First-principles data

| Crystal | Symmetry | System | Method | Result | observed |
|---|---|---|---|---|---|
| Al4SiO8 | C2/m | - | derived from the RPA on the volume (on r2SCAN's orbitals) | theoretical density from the RPA equilibrium volume 3.505 g/cm3 | Al4SiO8 (2:1 mullite, Pbam): density 3.125 g/cm³ (298 K, X-ray diffraction) |
| monoclinic CsCrV2O7 | P2/c | - | r2SCAN | calculated density 4.53 g/cm3; signed distance to the hull of all other phases (positive above) 15 meV atom⁻¹; cohesive energy of the solid 5.55 eV atom⁻¹ | - |
| C2F6 | C2/m | (100) surface | r2SCAN+D4 | surface formation energy 0.07 J/m2 | - |
| (201)-oriented tetragonal Sc2Ni2Sn surface | P4/mbm | NM calculation | r2SCAN | work function 3.82 eV | - |
| chalcopyrite CdSnAs2 | - | - | r2SCAN with spin-orbit coupling | signed inversion gap at the r2SCAN level (positive if normal, negative if inverted) -0.09 eV | - |
| hexagonal LaNiCd | P-62m | - | r2SCAN | average volume per atom 22.0 Å³ per atom | - |
| (100)-oriented tetragonal MnGa2 surface | P4/mmm | - | r2SCAN | work function 4.06 eV | - |
| rhombohedral CuFeO3 | R-3 | - | r2SCAN | largest atomic magnetic moment 3.58 Bohr magnetons; μ_0M_s 0.72 T; energy change from FM to the most stable non-FM ordering 42 meV per magnetic atom | - |
| monoclinic Mg2ZnS3 | Cc | - | r2SCAN+rVV10 | calculated density 2.71 g/cm3; signed distance to the hull of all other phases (positive above) 50 meV atom⁻¹; cohesive energy of the solid 3.83 eV atom⁻¹ | - |
| tetragonal AgGa3As2Se2 | P-4m2 | - | r2SCAN+rVV10 | formation enthalpy -0.46 eV atom⁻¹ | - |
| YAl3O6 | C2/c | - | r2SCAN | magnetic moment 0.00 μ_B/atom | - |
| triclinic CaGe2O5 | - | - | AFQMC on cohesion (with the RPA's size correction) | auxiliary-field QMC cohesive energy E_coh 5.28 eV atom⁻¹; correlation fraction of the cohesive energy (E_coh^corr/E_coh) 39 % | - |
| orthorhombic NaGe2N3 | Cmc2_1 | - | r2SCAN | calculated density 4.78 g/cm3; signed distance to the hull of all other phases (positive above) -124 meV atom⁻¹; cohesive energy of the solid 4.21 eV atom⁻¹ | - |
| SrZnSnSe4 | Ama2 | - | r2SCAN+rVV10 | calculated density 4.99 g/cm3; signed distance to the hull of all other phases (positive above) 12 meV atom⁻¹; cohesive energy of the solid 3.65 eV atom⁻¹ | SrZnSnSe4 (orthorhombic): density 5.009 g/cm³ (X-ray density) |
| delafossite CuAlO2 | R-3m | - | r2SCAN | formation enthalpy -2.29 eV atom⁻¹ | - |
| monoclinic BaAlBO4 | Cm | - | diffusion Monte Carlo on cohesion (with LDA's fixed nodes, against r2SCAN+rVV10) | cohesive energy correction ΔE_coh from diffusion quantum Monte Carlo -0.21 eV atom⁻¹ | - |